First-principles data

La2Ni2Sn2SiGe (Amm2), 1 + 1 superlattice / r2SCAN / cell volume per atom 21 Å³ per atom
HZO (Pm), m/n superlattice, m = 1, n = 1 / PBEsol+SOC (remark: doubtful) / electron band mass 1.17 m_e